First-principles data

Q: What does an independent-particle absorption spectrum (r2SCAN, shifted to HSE06's gap) give for CdZn2S3 (Cc)?
A: The maximum theoretical power conversion efficiency (PCE) of a solar absorber layer 50 nm thick is 1.97 % and the calculated optical absorption edge minus bandgap is 0.03 eV.

Q: What does an independent-particle absorption spectrum (r2SCAN, shifted to HSE06's gap) give for chalcopyrite zinc silicon arsenide?
A: The maximum theoretical power conversion efficiency (PCE) of a solar absorber layer 50 nm thick is 8.1 % and the calculated optical absorption edge minus bandgap is 0.33 eV.

Task: estimate the an independent-particle absorption spectrum (r2SCAN, shifted to HSE06's gap) result for MgZrN2 (I41/amd).
Answer: maximum theoretical power conversion efficiency (PCE) of a solar absorber layer 50 nm thick 2.3 % and calculated optical absorption edge minus bandgap 1.03 eV

Q: What does an independent-particle absorption spectrum (r2SCAN, shifted to HSE06's gap) give for chalcopyrite AgAlS2 (I-42d)?
A: The maximum theoretical power conversion efficiency (PCE) of a solar absorber layer 50 nm thick is 0.5 % and the calculated optical absorption edge minus bandgap is 0.19 eV.